First-principles data

lone W adatom on the Zn-alloyed Ru(0001) surface, with Zn in 25% of top-layer sites by PBEsol (remark: the added element's arrangement is assumed) => shortest interatomic distance to Ru at the top of the lowest hopping barrier 2.19 Å, adatom z coordinate at the saddle point of the easiest hop, with the clean surface's topmost atom at z = 0 1.42 Å, net Bader charge at the saddle point of the lowest-energy hopping path 0.42 e, absolute Hirshfeld spin moment of the adatom at the saddle point of the easiest hop 0.00 μB